DFT results

1. α-cristobalite SiO2(101) with 4.9 single silanols per nm², reaction O-Hf(C5H5)(NMe2)2* + H2O2 → O-Hf(C5H5)(NMe2)(OOH)* + HNMe2 (co-reactant's ligand exchange; following O-H* + HfCp(NMe2)3 → O-Hf(C5H5)(NMe2)2* + HNMe2; the grafted Hf is bonded to one O of the surface), 1.63 nm² cell: transition-state theory on rev-vdW-DF2//r²SCAN+rVV10 (remark: r2SCAN+rVV10 missed its lab check on barriers; a barrierless path may exist) log10 of the rate constant in s⁻¹ from the adsorbed state at 300 °C 9.4, log10 of the rate constant in s⁻¹ from the adsorbed state at 400 °C 9.8
2. otherwise H-covered Ge(001)-2×1, with its top layer of Si, reaction Cl* + H* → HCl(g) (recombinative desorption; both atoms leave one Si atom) with both atoms from the first of two neighbouring top atoms that aren't dimerised (SiH-Cl and SiH-H), 2.56 nm² cell: transition-state theory on HSE06-D3(BJ)//r²SCAN+rVV10 (remark: r2SCAN+rVV10 missed its lab check on barriers) log₁₀ of the first-order rate constant for barrier crossing at 300 °C, in s⁻¹ -9.6, log₁₀ of the first-order rate constant for barrier crossing at 400 °C, in s⁻¹ -6.1, log₁₀ of the first-order rate constant for barrier crossing at 500 °C, in s⁻¹ -3.5
3. hydrogen-covered silicon (001)-2×1 surface with its in-plane lattice parameter changed by +3.0%, reaction PH3(g) + H* → PH2* + H2(g) (exchange with a surface group; the two bonds swap partners) at a surface Si atom, A = 2.51 nm² per surface cell: transition-state theory on HSE06-D3(BJ)//r²SCAN+rVV10 (remark: not checked against measurements) log10 of the rate constant in s⁻¹ from the adsorbed state at 800 °C 2.2